First-principles data

At the PBEsol level, wz-Al$_{0.83}$Sc$_{0.17}$N with a cation-site Lu concentration of 8.33% (unstressed, disorder represented by a single Al$_{36}$Sc$_8$Lu$_4$N$_{48}$ quasirandom cell) (remark: the same calculation in r2SCAN+rVV10 missed its lab check) shows an ordinary component of the high-frequency dielectric tensor, E ⊥ c of 5.23 and an ε$_∞$ parallel to c of 5.50. According to LDA, w-GaN ((0001) epitaxial film, in-plane biaxial strain +1%) (remark: the same calculation in r2SCAN+rVV10 missed its lab check) has an ordinary component of the high-frequency dielectric tensor, E ⊥ c of 5.74 and an ε$_∞$ parallel to c of 5.83. According to LDA, wurtzite GaN alloyed with Mg and Nb at 8.33% and 4.17% of the cation sites, respectively (unstressed, disorder represented by a single Ga$_{42}$Mg$_4$Nb$_2$N$_{48}$ quasirandom cell) (remark: the same calculation in r2SCAN+rVV10 missed its lab check) has an ordinary component of the high-frequency dielectric tensor, E ⊥ c of 5.83 and an ε$_∞$ parallel to c of 6.04. According to PBEsol, wz-AlN with a cation-site La concentration of 16.7% ((0001) thin film under -2% biaxial strain, one quasirandom Al$_{40}$La$_8$N$_{48}$ supercell) (remark: the same calculation in r2SCAN+rVV10 missed its lab check) has an ordinary component of the high-frequency dielectric tensor, E ⊥ c of 5.65 and an ε$_∞$ parallel to c of 5.83. According to LDA, wz-ZnO with a cation-site Ca concentration of 25% ((0001) thin film under -1% biaxial strain, one quasirandom Zn$_{36}$Ca$_{12}$O$_{48}$ supercell) (remark: the same calculation in r2SCAN+rVV10 missed its lab check) has an ordinary component of the high-frequency dielectric tensor, E ⊥ c of 4.30 and an ε$_∞$ parallel to c of 4.37. According to PBEsol, wurtzite GaN with Zn on 16.7% of the cation sites and Zr on 16.7% of the cation sites (stress-free, one quasi-random Ga32Zn8Zr8N48 cell) (remark: the same calculation in r2SCAN+rVV10 missed its lab check) has an ordinary component of the high-frequency dielectric tensor, E ⊥ c of 6.71 and an ε$_∞$ parallel to c of 6.91. At the LDA level, wz-ZnO with a cation-site Sr concentration of 4.17% (unstressed, disorder represented by a single Zn$_{46}$Sr$_2$O$_{48}$ quasirandom cell) (remark: the same calculation in r2SCAN+rVV10 missed its lab check) shows an ordinary component of the high-frequency dielectric tensor, E ⊥ c of 4.92 and an ε$_∞$ parallel to c of 4.98. At the LDA level, As-doped wurtzite AlN (4.17% anion substitution) (Al$_{48}$N$_{46}$As$_2$ supercell, cell shape and volume relaxed to zero stress) (remark: the same calculation in r2SCAN+rVV10 missed its lab check) shows an ordinary component of the high-frequency dielectric tensor, E ⊥ c of 4.74 and an ε$_∞$ parallel to c of 5.05. According to PBEsol, wurtzite AlN alloyed with Ca and Si at 4.17% and 4.17% of the cation sites, respectively (unstressed, disorder represented by a single Al$_{44}$Ca$_2$Si$_2$N$_{48}$ quasirandom cell) (remark: the same calculation in r2SCAN+rVV10 missed its lab check) has an ordinary component of the high-frequency dielectric tensor, E ⊥ c of 4.63 and an ε$_∞$ parallel to c of 4.84. At the PBEsol level, wurtzite GaN with Li on 12.5% of the cation sites and Si on 25% of the cation sites (stress-free, one quasi-random Ga30Si12Li6N48 cell) (remark: the same calculation in r2SCAN+rVV10 missed its lab check) shows an ordinary component of the high-frequency dielectric tensor, E ⊥ c of 5.41 and an ε$_∞$ parallel to c of 5.63. At the r2SCAN level, hexagonal wurtzite Al$_{0.75}$Sc$_{0.25}$N with a cation-site Si fraction of 4.17% and an anion-site C fraction of 4.17% (unstressed, disorder represented by a single Al$_{34}$Sc$_{12}$Si$_2$C$_2$N$_{46}$ quasirandom cell) (remark: the same calculation in r2SCAN+rVV10 missed its lab check) shows an ordinary component of the high-frequency dielectric tensor, E ⊥ c of 4.88 and an ε$_∞$ parallel to c of 5.13. At the LDA level, wurtzite AlN alloyed with Li and Si at 4.17% and 8.33% of the cation sites, respectively (unstressed, disorder represented by a single Al$_{42}$Si$_4$Li$_2$N$_{48}$ quasirandom cell) (remark: the same calculation in r2SCAN+rVV10 missed its lab check) shows an ordinary component of the high-frequency dielectric tensor, E ⊥ c of 4.48 and an ε$_∞$ parallel to c of 4.69.